Calculated properties

Formula, Symmetry, System, Method, Remark, Result
Ba5Ga2Bi5(110) slab, "C2/m, #12", t_film = 4.5 Å, HSE06, -, N(E) within ~0.2 eV of EF 0.369 states/eV per atom
YB2C2, "P4/mbm, #127", "neutral native B interstitial (B_i), supercell of 40 atoms", r²SCAN, -, maximum host-atom displacement 0.170 Å
Cu3FeSe4, "P-43m, #215", "substitutional Cr impurity at the Fe site (Cr_Fe), site fraction 1/4", HSE06, -, total magnetization of the cell 10 μ_B; maximum local spin moment 3.473 μ_B
Nb5Mo4Co, P4/mmm, "(110) surface, 9.0 Å film", PBEsol, -, surface energy 2.68 J m⁻²
Al, "Immm, #71", "substitutional Ir dopant (Ir_Al), site fraction 1/48", MACE-MPA-0 (machine-learned potential), -, substitution energy -1.66 eV
Ti5Si3N, "P6_3/mcm, #193", "neutral O in an interstitial position (O_i), supercell of 36 atoms", LDA, -, N(E) within ~0.4 eV of EF 0.521 states/eV per atom
ordered W0.25Mo0.75S0.75Te1.25, "Pm, #6", "neutral S-site vacancy (V_S) (site 2 of 3), 24-atom host supercell, chemical potentials taken from the elemental phases", HSE06, doubtful: it includes the strain energy of another functional's geometry, formation energy E_f 3.45 eV
FeWO4Cl, "P4/nmm, #129", "neutral native Cl interstitial (Cl_i), 28-atom host supercell, chemical potentials taken from the elemental phases", rVV10, not the ground state, formation energy E_f 1.44 eV
TeOSe, "P2_1/m, #11", "substitutional Sb impurity at the Se site (Sb_Se), site fraction 1/8", r²SCAN+D3(BJ)-ATM, -, substitution energy 1.28 eV
Hf2ZrV2Se10, "C2/m, #12", "nanosheet, number of layers: 2", r²SCAN+rVV10, -, calculated band-gap energy 0.00 eV
ordered HfS0.25Se1.5Te0.25, "P3m1, #156", "neutral Hf-site vacancy (V_Hf) (site 2 of 4), supercell of 36 atoms", r²SCAN+D3(BJ), -, N(E) within ~0.4 eV of EF 0.239 states/eV per atom
TaCrGe, P-62m, "(10-10) surface, 5.8 Å film", r²SCAN, -, surface energy 2.20 J m⁻²
SrAuBi(11-20) slab, "P-6m2, #187", t_film = 11.9 Å, HSE06, -, work function Φ 3.41 eV
Cr2AlC, "R3m, #160", "substitutional vanadium impurity at the Cr site (site 2 of 2), site fraction 1/14", vdW-DF-cx, -, N(E) within ~0.4 eV of EF 0.856 states/eV per atom
TaNbCN, P3m1, "P substituting for C, 1 in 9", PET-MAD-S 1.6 (machine-learned potential), -, substitution energy 0.30 eV
Pb6SeS2Br6, C2/m, -, r²SCANh, -, calculated band-gap energy 2.25 eV